DFT results

[MACE-MPA-0 (machine-learned potential)] Sb1 Te1 U1 [P4/nmm, tetragonal]: B0 = 64 GPa
[PBEsol] As1 Np1 Te1 [P4/nmm, tetragonal], +1% uniaxial strain along [001]: mean transverse normal strain = -0.301 %
[AK13] Au1 Cs1 Se2 [P4/mbm, tetragonal], at 1.5 GPa: hole conductivity effective mass (directional harmonic mean) = 1.402 m_e
[revPBE0] CuGe2O5 [P-1], on the lattice of CdGe2O5: net magnetization = 0.12 μB/atom